First-principles data

formula; symmetry; method; result
TaPtS3Se; P3m1; rVV10; "C33 41.38 GPa; C44 15.46 GPa; VRH Poisson's ratio 0.252"
TaCo2As2; P-3m1; HSE06; "C33 305.5 GPa; C44 85.79 GPa; VRH Poisson's ratio 0.325; vL (polycrystal) 5.444 km s⁻¹; transverse acoustic velocity vT in polycrystalline form 2.773 km s⁻¹; elastic Debye temperature θD 380.4 K"
Ta2Si3C5; P3m1; PBEsol; "C33 400.6 GPa; C44 69.43 GPa; VRH Poisson's ratio 0.282; vL (polycrystal) 7.056 km s⁻¹; transverse acoustic velocity vT in polycrystalline form 3.889 km s⁻¹; elastic Debye temperature θD 566.8 K"
V4AgCuC2; P-6m2; PBEsol; "C33 287.5 GPa; C44 55.44 GPa; VRH Poisson's ratio 0.311; vL (polycrystal) 6.383 km s⁻¹; transverse acoustic velocity vT in polycrystalline form 3.345 km s⁻¹; elastic Debye temperature θD 491.2 K"
CdGeIn4O8; R3m; PBEsol; "C33 144.7 GPa; C44 28.44 GPa; VRH Poisson's ratio 0.373; vL (polycrystal) 5.074 km s⁻¹; transverse acoustic velocity vT in polycrystalline form 2.284 km s⁻¹; elastic Debye temperature θD 319.5 K"
AgAlGeO4; I-4; PBEsol; "C33 91.86 GPa; C44 29.56 GPa; VRH Poisson's ratio 0.355; vL (polycrystal) 4.902 km s⁻¹; transverse acoustic velocity vT in polycrystalline form 2.324 km s⁻¹; elastic Debye temperature θD 321.6 K"
MgAg2SiS4; I-42m; PBEsol; "C33 84.17 GPa; C44 23.83 GPa; VRH Poisson's ratio 0.378; vL (polycrystal) 4.858 km s⁻¹; transverse acoustic velocity vT in polycrystalline form 2.151 km s⁻¹; elastic Debye temperature θD 261.6 K"
Ta4AlGe; I422; PBEsol; "C33 344.1 GPa; C44 139.2 GPa; VRH Poisson's ratio 0.267; vL (polycrystal) 5.076 km s⁻¹; transverse acoustic velocity vT in polycrystalline form 2.863 km s⁻¹; elastic Debye temperature θD 371.7 K"
Ba3GaO5; I4/mcm; PBEsol; "C33 132.2 GPa; C44 41.32 GPa; frequency of the highest optical mode at Γ in the computed cell 626.3 cm⁻¹; VRH Poisson's ratio 0.309; vL (polycrystal) 4.404 km s⁻¹; transverse acoustic velocity vT in polycrystalline form 2.316 km s⁻¹"
ZrPtSe2Te2; P3m1; HSE06+D3(BJ); "C33 67.89 GPa; C44 37.07 GPa; VRH Poisson's ratio 0.213"
LaPdAs; I4_1md; PBEsol; "C33 191.7 GPa; C44 31.50 GPa; VRH Poisson's ratio 0.343; vL (polycrystal) 4.381 km s⁻¹; transverse acoustic velocity vT in polycrystalline form 2.140 km s⁻¹; elastic Debye temperature θD 255.4 K"
HfRuNiSi2; I-4m2; HSE06; "C33 367.4 GPa; C44 102.4 GPa; VRH Poisson's ratio 0.279; vL (polycrystal) 6.143 km s⁻¹; transverse acoustic velocity vT in polycrystalline form 3.403 km s⁻¹; elastic Debye temperature θD 466.2 K"
TiPdSi; P63mc; PBEsol; "C33 189.9 GPa; C44 72.90 GPa; isotropically averaged Drude plasma energy 2.246 eV; ab-plane unscreened plasma frequency 2.420 eV; unscreened plasma frequency along c 1.850 eV; directionally averaged resistivity–mean free path product 29.60 10⁻¹⁶ Ω m²"
LaCuAl; P-62m; PBEsol; "C33 121.5 GPa; C44 51.72 GPa; VRH Poisson's ratio 0.304; vL (polycrystal) 4.348 km s⁻¹; transverse acoustic velocity vT in polycrystalline form 2.308 km s⁻¹; elastic Debye temperature θD 280.8 K"
SnPb3; R3m; r²SCAN; "C33 53.56 GPa; C44 10.85 GPa; frequency of the highest optical mode at Γ in the computed cell 142.3 cm⁻¹; VRH Poisson's ratio 0.331; vL (polycrystal) 2.520 km s⁻¹; transverse acoustic velocity vT in polycrystalline form 1.266 km s⁻¹"
AlGa2PBi2; I-4m2; LDA; "C33 86.94 GPa; C44 36.91 GPa; VRH Poisson's ratio 0.271; vL (polycrystal) 3.880 km s⁻¹; transverse acoustic velocity vT in polycrystalline form 2.174 km s⁻¹; elastic Debye temperature θD 241.2 K"